alpha-aluminum oxide, Na_Al defect, net spin 2 μB at charge 0 and 1 μB at charge -1
functional: DD-r2SCAN
transition level above valence band (0/-1): 2.16 eV
transition level below conduction band (0/-1): 7.99 eV

amorphous 3:2:1 indium-gallium-zinc oxide, O atom (neighbours In at 2.18 Å (which has 5 O), In at 2.26 Å (6 O), In at 2.28 Å (6 O), In at 2.32 Å (5 O); 2.53 Å from the defect) at an O vacancy (charge +2; the missing O was bonded to 4 In; nearest metals In at 2.3 Å, In at 2.4 Å, In at 2.6 Å, In at 2.7 Å and Ga at 3.3 Å)
functional: LAK on r2SCAN geometries
remark: such values missed their lab check; a learned potential made the glass; the structure isn't a minimum in HSE06
quadrupole coupling C_Q of ¹⁷O: 4.39 MHz
field-gradient asymmetry η: 0.23

the reaction Co(iPr-amd)2* → Co(iPr-amd)* + iPr-amd* on Co/Si-terminated CoSi(100) precovered with 14.1 Si per nm², 1.56 nm² cell, iPr-amd: N,N'-diisopropylacetamidinate
functional: harmonic transition-state theory on r2SCAN+rVV10//rev-vdW-DF2
remark: the same calculation in rev-vdW-DF2 missed its lab check on clean surfaces' barriers; the barrier may be far too high, as the path may not begin at the reactant's lowest pose; the energy of spin polarization is rev-vdW-DF2's; the path may rise further; only an estimate, as no saddle converged; the slab's lower magnetic state isn't used; may be too fast, as any rise to the separated fragments isn't counted; may be off by tenths of an eV, from the treatment of spin; may be bound too weakly, as this method favours another spin
log10 of the forward rate constant in s⁻¹ (200 °C): 4.7
log10 of the forward rate constant in s⁻¹ (300 °C): 6.1
log10 of the forward rate constant in s⁻¹ (400 °C): 7.1

a-InGaZnO4 surface at a coverage of 6.9 OH/nm², band of the Ga-O stretch of O bonded to Ga and Zn (mixed with the motion of the slab's own bonds; Zn-O stretch of O bonded to Ga and Zn; one mode per cell) at the reacting site after the step O-H* + O-ZnEt* → (O)2Zn* + C2H6 (earlier: ZnEt2 binds at O-H and loses Et as C2H6), 1.2 nm² cell
functional: PBEsol
remark: not checked against measurements; one small patch, and a learned potential made the glass; the product may have lower forms
infrared intensity (per cell, field normal to the surface): 21 km/mol

otherwise H-covered Si0.5Ge0.5(001)-2×1, band of the Si-Ge stretch of GeH3 bonded to Si (mixed with the motion of the slab's own bonds; 2 modes per cell) at the reacting site after the step Ge2H6(g) → GeH3* + GeH3* (at the two atoms of one dimer (bare Si and bare Si)), 2.5 nm² cell
functional: PBEsol
remark: not checked against measurements; the product may have lower forms; rough, from few k-points
infrared intensity (per cell, summed over both in-plane directions): 8.0 km/mol

the aqueous oxidation of the Ge-Si bond of Ge(SiH3)F2-SiH3 (a cluster model of SiGe) by HO2⁻, 3 further explicit waters, etchant at 1 mol/L, an alternative to the lowest path found, multistep oxidation
functional: ωB97M-V/SMD//B3LYP-D4
remark: this method missed its lab check; rough, as a constrained structure stands in for a saddle; ωB97M-V's barriers for Ge and SiGe are far above those from measured etch rates
Gibbs energy barrier at 25 °C (largest rise from the reactants or any minimum reached first): 57.0 kJ/mol

monoclinic zirconium dioxide, (Ca_Zr–H_i) defect complex, charge 0, spin 1/2, about C1 symmetry, nucleus: Zr with 7 O at 2.07 to 2.23 Å, 3.56 Å from the atom with the most spin, mean of 2 alike
functional: r2SCAN on HSE06 geometries
remark: this charge is never the stable one; the isotropic part lacks core polarization; in a test radical the isotropic part was over 25% off the all-electron value
axial ⁹¹Zr hyperfine coupling b (A∥ = a + 2b): -0.58 MHz

titanium diboride in P6/mmm, migration of the C interstitial, in the fastest direction, within the (001) plane, under 1 bar each of CH4 and H2, as if the solution stayed dilute and no compound formed
functional: PBEsol + harmonic transition-state theory on rescaled r2SCAN geometries and vibrations
remark: not checked against measurements; one hop wasn't confirmed by a DFT saddle, so a barrier may be higher; reaching this path from the most stable site may cost more
log10 of the permeability in atoms/(m s) (100 °C): -67.9
log10 of the permeability in atoms/(m s) (400 °C): -25.5
log10 of the permeability in atoms/(m s) (800 °C): -5.7

monoclinic HfO2 in P21/c, N on O's site next to interstitial Cu, charge +1, spin 1/2, on the O site with 3 Hf at a mean 2.08 Å, about C1 symmetry, nucleus: Hf with 6 O at 2.05 to 2.23 Å and 1 N at 2.14 Å, 2.9 Å from the atom with the most spin
functional: HSE06
net spin on the atom (in its Voronoi cell): -0.004 electrons
net d spin on the atom (in its PAW sphere): -0.005 electrons

amorphous Ga-Zn oxide (Ga:Zn = 5:1), H atom (neighbours Ga at 1.57 Å (which has 4 O); nearest O at 2.45 and 2.49 Å) at an O vacancy with one H 2.9 Å away (charge 0; as H on metal; the missing O was bonded to 3 Ga; the metals nearest to the vacant site are Ga at 1.7 Å, Ga at 1.8 Å, Ga at 2.2 Å, Ga at 3.4 Å and Ga at 3.4 Å)
functional: HSE06 on r2SCAN geometries
remark: not checked against measurements; a learned potential made the glass; this form is never the stable one in HSE06
isotropic ¹H hyperfine coupling: 11.8 MHz
principal ¹H hyperfine value (smallest in size): 10.6 MHz
principal ¹H hyperfine value (middle in size): 10.7 MHz
principal ¹H hyperfine value (largest in size): 14.0 MHz

nickel segregated at the Mo(110)∥N-terminated wz-AlN(000-1) coincidence interface, one solute atom per 0.84 nm², matched at 6:5 surface cells, rotated by 19.5°, AlN strained by 1.4% and -0.6%
functional: RPBE
remark: the same calculation in r2SCAN missed its lab check; an idealized interface, with no sites tried inside the AlN
Rice-Wang change in the work of separation per solute atom (negative if embrittling) (solute on the Mo fracture surface): 0.16 eV

zirconium orthosilicate in I41/amd, (F_O–Va_O) defect complex, in its lowest form at each charge
functional: HSE06
remark: not checked against measurements
relaxation volume (charge +1, Fermi level at the valence band top): -2.6 Å³
relaxation volume (charge +1, Fermi level at the conduction band bottom): 1.8 Å³
slope of the formation energy with tensile biaxial strain in the (001) plane (charge +1, Fermi level at the valence band top): 36 meV/%
slope of the formation energy with tensile strain under uniaxial stress along [100] (charge +1, Fermi level at the valence band top, minimum over orientations): -16 meV/%
slope of the formation energy with tensile strain under uniaxial stress along [100] (charge +1, Fermi level at the valence band top, maximum over orientations): 51 meV/%

Ga dangling bond (backed by three N) with added SH near the interface of HfO2 on GaN(0001), 0.7 Å into the GaN from interface 1, the Ga face, (0001), of GaN against HfO2
functional: TASK
remark: one site in one model; one charge is only metastable; a lower structure may be missing; the passivant also bonds to other atoms; its depth differs with its charge; the same calculation in HSE06 missed its lab check
transition level above valence band of GaN (+1/0): -0.27 eV

methylated silica glass (SiCOH) with equal numbers of methyl groups and Si atoms (simulation cell Si22C22O33H66), reaction Si-O + CH3OH → Si-OCH3 + H-O of one molecule with one Si-O bond, at one 1.63 Å bond picked as typical, with the attacked Si bonded to 3 O and 1 C, and the leaving O to 2 Si at an angle of 148° to the bond
functional: r2SCAN+rVV10
remark: not checked against measurements; the glass is a bond-switching model
energy of the molecule beside the bond before it reacts (relative to the free gas and the empty glass): -0.38 eV

amorphous 2:3:1 indium-gallium-zinc oxide, Ga atom (bonded to 4 O at 1.83 to 1.90 Å), defect-free, quenched sample 5
functional: r2SCAN with semicore states
remark: such values missed their lab check; a learned potential made the glass
quadrupole coupling C_Q of ⁷¹Ga: 12.2 MHz

gas-phase abstraction Cu(hfac)(cod) + OH → Cu(cyclo[CH2CH2CHCHCH2CHCHCH])(hfac) + H2O, cod: 1,5-cyclooctadiene, hfac: hexafluoroacetylacetonate
functional: ωB97X-D3(BJ)
reaction entropy at 298 K and 1 bar: 14.1 J/(mol K)
zero-point contribution to the reaction enthalpy: -2.8 kJ/mol

amorphous 10:1:1 indium-gallium-zinc oxide, O atom (neighbours Ga at 1.84 Å (which has 4 O), In at 2.05 Å (6 O), In at 2.10 Å (5 O); 3.77 Å from the defect) at interstitial H (charge -1; as H on metal; nearest metals Zn at 1.9 Å, Ga at 2.0 Å, In at 2.1 Å, In at 3.1 Å and In at 3.1 Å)
functional: HSE06 on r2SCAN geometries
remark: such values missed their lab check; a learned potential made the glass; usually not the lowest form at this charge
quadrupole coupling C_Q of ¹⁷O: 4.70 MHz
field-gradient asymmetry η: 0.38

Ga-Zn-O in the amorphous phase (Ga:Zn at. ratio 1:5), Zn atom (bonded to 4 O; 3.44 Å from the defect) at an O vacancy holding two H (charge +2; as one H on metal and a hydroxyl; the missing O was bonded to 1 Ga and 3 Zn; nearest metals Ga at 1.7 Å, Zn at 2.1 Å, Zn at 2.1 Å, Zn at 2.3 Å and Zn at 3.4 Å)
functional: r2SCAN
remark: such values missed their lab check; a learned potential made the glass; the sign means little, as η is near 1
quadrupole coupling C_Q of ⁶⁷Zn: -14.5 MHz
field-gradient asymmetry η: 0.97

unfunctionalized TiN(100), ordered monolayer of the carboxylic acid C19H38O2 (R-COOH → RCOO* + ½ H2, R = octadecyl), 3.74 molecules per nm², 1 per cell
functional: rev-vdW-DF2
remark: this kind of calculation missed its lab check; such changes were mostly too negative
change in work function on coating: 0.14 eV

H interstitial in 1:1:1 (In:Ga:Mg) amorphous In-Ga-Mg oxide, charge +1, as a hydroxyl whose O is bonded to Mg at 2.00 Å, In at 2.21 Å, Mg at 2.27 Å, with the next O 1.68 Å from H
functional: r2SCAN
remark: a learned potential made the glass; this method's wavenumbers just missed their lab check
harmonic O-H stretch wavenumber: 3071 cm-1
O-H bond length: 0.997 Å
Bader charge of H: 0.60 e

8-formula-unit perovskite BaTiO3 cell containing 2 Na in place of Ba and 1 vacant O site, lowest arrangement found, stress-free, space group Pm
functional: HSE06 on r2SCAN+rVV10 geometries
remark: not checked against measurements
calculated band gap: 3.55 eV

a Ga vacancy near the interface of pseudomorphic Al0.5Ga0.5N on GaN(0001), 1.6 Å into the GaN from interface 2, the N face, (000-1), of GaN against Al0.5Ga0.5N, at a site bonded to 4 N
functional: HSE06
remark: one site in one model; this method missed its lab check
isotropic N-14 hyperfine coupling of the atom with the most spin (charge state -1): 18.9 MHz

3C-SiC in F-43m, C on Si's site next to P on Si's site, 3C polytype, charge +1, Cs symmetry, local vibrational mode: the 3rd highest of 6, mostly of atoms other than the defect's C and P, in a phonon gap
functional: r2SCAN
share of the mode's kinetic energy (on a C 1.72 Å from the defect's C): 0.03

Si-Br bond cleavage in Si(SiH3)3-Br (cluster model of halogen-etched Si) by aqueous HF2⁻, 1 further explicit water, etchant at 1 mol/L, associative path
functional: ωB97M-V/C-PCM//B3LYP-D4
remark: this method missed its lab check; no saddle was found, so a constrained structure stands in for it; with so few waters the separated reactants lie too high, so the etchant seems too reactive
Gibbs energy of the second transition state relative to the separated reactants (Si-Br breaks, 25 °C): -20.4 kJ/mol